Simulation summary

Au4Li (#139) / GGA-PBEsol / enthalpy of formation -0.20 eV atom⁻¹
NbTa2C2 (R-3m) / r²SCAN+SOC / enthalpy of formation -0.74 eV atom⁻¹
ScAgSe2 (#164) / RPA@r²SCAN / enthalpy of formation -1.26 eV atom⁻¹
RbCdYF6 (#149) / AM05 (remark: doubtful: it includes the strain energy of another functional's geometry) / enthalpy of formation -3.11 eV atom⁻¹
Cs2CdS2 (#72) / DFT-LDA / enthalpy of formation -1.12 eV atom⁻¹
ReAlPb (#129) / DFT-LDA (remark: doubtful: it includes the strain energy of another functional's geometry) / enthalpy of formation 0.27 eV atom⁻¹
KAlH2 (#63) / DFT-LDA (remark: doubtful: it includes the strain energy of another functional's geometry) / enthalpy of formation -0.25 eV atom⁻¹
MgAgGaTe3 (#8) / r2SCAN meta-GGA / enthalpy of formation -0.55 eV atom⁻¹
ZrVP (#189) / rMS-RPBEl (remark: doubtful) / enthalpy of formation -1.10 eV atom⁻¹
Y4PSbBi2 (P2/m) / GGA-PBEsol / enthalpy of formation -1.16 eV atom⁻¹
CuAlS2 (P3m1) / DFT-LDA / enthalpy of formation -0.85 eV atom⁻¹
V2Ru (#123) / r2SCAN meta-GGA / enthalpy of formation -0.33 eV atom⁻¹
MgSbS2Br (#12) / GGA-PBEsol / enthalpy of formation -0.96 eV atom⁻¹
SbAsO4 (#88) / WC / enthalpy of formation -1.10 eV atom⁻¹
ScPdSi (#187) / vdW-DF3-opt1 / enthalpy of formation -0.97 eV atom⁻¹
Ti3NbN4 (#221) / vdW-DF-cx (remark: doubtful: it includes the strain energy of another functional's geometry) / enthalpy of formation -2.00 eV atom⁻¹